Computed values

B3LYP-D4/C-PCM with 12 explicit outer waters run on [Sr(C5H7O2)(OH)(H2O)5] in water, dodecahedral, singlet, ligand bound by 2 carbonyl O; ligand, in any protonation state: acetylacetonate finished: mean Sr–O bond length to the ligand's carbonyl group = 2.515 Å, average Sr–OH bond length = 2.593 Å, Sr–water bond distance (avg.) = 2.727 Å, total number of HBs donated to the outer solvating waters = 8, number of hydrogen bonds accepted from outer-sphere water molecules = 8
RPBE//r²SCAN+rVV10 run on H-covered 2×2 GaN(0001) with adsorbed N adatoms, reaction NH2(g) + H* → NH3(g) (abstraction by a radical) at a surface N adatom, in-plane supercell area 1.05 nm² (remark: not checked against measurements; the surface has already gained unpaired spins) finished: adsorption energy before reaction, E(adsorbed) − E(separated) = -1.18 eV
PBE0-D3(BJ) on r²SCAN+rVV10 geometries run on non-crystalline ZnSnO3, reaction Zn-O + H2 → Zn-H + H-O of one molecule with one Zn-O bond, for cleavage of one typical Zn–O bond of length 2.06 Å, Zn center bound to 5 O, departing O bound to 2 Sn and 2 Zn, angles at O of 104°, 109° and 110° to the bond (remark: not checked against measurements; a learned potential made the glass; the search is unsure in glasses with a metal) finished: insertion energy of the intact molecule from the gas phase to a site beside the bond in the empty glass = 0.73 eV
DD-PBE0 run on an O vacancy holding one H in amorphous In-Sb oxide (In:Sb = 5:1) (remark: a learned potential made the glass; not checked against measurements; leaves out levels buried in the valence band; some of its traps are shallow in r2SCAN, and may ionise in a larger cell) finished: σ of the occupied KS defect level over sites, charge -1 = 0.28 eV